compound & symmetry & case & functional & remark & result \\
\hline
NbWSe3Te & P3m1 & Sb substituting for Te (site 2 of 2), 1 in 6 & rVV10 & - & density of states within about 0.4 eV of the Fermi level 0.571 states/eV per atom \\
Cd$_3$HgSn$_4$Te$_8$ & C2/m & indium at the tin position (site 1 of 2), 1 in 8 & LDA & - & density of states within about 0.4 eV of the Fermi level 0.311 states/eV per atom \\
HgSe$_6$Sn$_5$ & C2/m & - & r²SCAN+SOC & - & density of states within about 0.4 eV of the Fermi level 0.261 states/eV per atom \\
Pd7Cu2 & P-31m & Zn substituting for Cu, 16.7% Zn & LDA (VWN) & - & density of states within about 0.4 eV of the Fermi level 1.191 states/eV per atom \\
Hf$_2$Se$_7$Te$_3$Zr$_3$ & P1 & - & r2SCAN & - & density of states within about 0.4 eV of the Fermi level 0.146 states/eV per atom \\
B$_4$ReU & Cmmm & niobium at the uranium position, 1 in 4 & r²SCAN+SOC & - & density of states within about 0.4 eV of the Fermi level 0.522 states/eV per atom \\
Al$_6$NbTi$_5$ & Immm & zinc at the aluminum position (next to 4 Al, 2 Nb and 6 Ti), 1 in 18 & LDA & - & density of states within about 0.4 eV of the Fermi level 0.824 states/eV per atom \\
BiPd$_{12}$Sn$_3$ & P4/mmm & - & TASK & - & density of states within about 0.4 eV of the Fermi level 0.264 states/eV per atom \\
InMg$_2$Rh$_3$ & P4/mmm & - & WC & - & density of states within about 0.4 eV of the Fermi level 0.508 states/eV per atom \\
Rh$_2$W & P2$_1$/m & - & HSE06 & - & density of states within about 0.4 eV of the Fermi level 0.509 states/eV per atom \\
SeSiU & I4/mmm & - & mTASK & - & density of states within about 0.4 eV of the Fermi level 0.922 states/eV per atom; spin polarisation near the Fermi level 77.68 %; largest spin moment on one atom 2.112 μB \\
MoSbTi$_2$ & P4/mmm & - & AM05 & - & density of states within about 0.4 eV of the Fermi level 0.737 states/eV per atom \\
C$_3$Ti$_3$V & Cmcm & neutral titanium vacancy defect (site 2 of 2), 28-atom cell & PBEsol & doubtful: the average over energy may be far from the value at the Fermi level itself, and can even change the other way & density of states within about 0.4 eV of the Fermi level 0.527 states/eV per atom \\
B$_2$NRh$_2$Sr & I4/mmm & potassium at the strontium position, 1 in 5 & HSE06 & - & density of states within about 0.4 eV of the Fermi level 0.184 states/eV per atom \\
CuSiY & P6$_3$/mmc & germanium at the silicon position, 1 in 8 & HSE06 & - & density of states within about 0.4 eV of the Fermi level 0.258 states/eV per atom \\
SnTe$_8$TiZr$_2$ & P2/m & - & LDA & - & density of states within about 0.4 eV of the Fermi level 0.443 states/eV per atom \\
GeMg$_3$Rh$_3$ & R-3m & neutral germanium vacancy defect, 28-atom cell & r²SCAN+D3(BJ)-ATM & - & density of states within about 0.4 eV of the Fermi level 0.282 states/eV per atom \\
Ru2Zn11In & C2 & far pair & r2SCAN & - & density of states within about 0.4 eV of the Fermi level 0.357 states/eV per atom; interaction energy of the pair (negative for attraction) -0.025 eV \\
Pt$_5$S$_4$Se$_3$Te$_3$ & P3m1 & neutral tellurium self-interstitial, 45-atom cell & vdW-DF-cx & - & density of states within about 0.4 eV of the Fermi level 0.303 states/eV per atom \\
La$_2$Ni$_3$Ru & R-3m & calcium at the lanthanum position, 1 in 8 & r²SCAN+SOC & - & density of states within about 0.4 eV of the Fermi level 0.787 states/eV per atom \\
AgPd$_7$ & Fm-3m & neutral silver vacancy defect, 32-atom cell & r2SCAN & - & density of states within about 0.4 eV of the Fermi level 1.346 states/eV per atom \\
Nb$_2$O$_6$S$_2$TiV & Amm2 & - & MS0 & - & density of states within about 0.4 eV of the Fermi level 0.117 states/eV per atom; spin polarisation near the Fermi level 14.37 %; largest spin moment on one atom 1.832 μB \\
Ru3Mo3Ni2 & P4mm & - & PBEsol & - & density of states within about 0.4 eV of the Fermi level 0.863 states/eV per atom \\
HfZrTi2Te8 & C2/m & - & r²SCAN+D3(BJ) & doubtful & density of states within about 0.4 eV of the Fermi level 0.355 states/eV per atom \\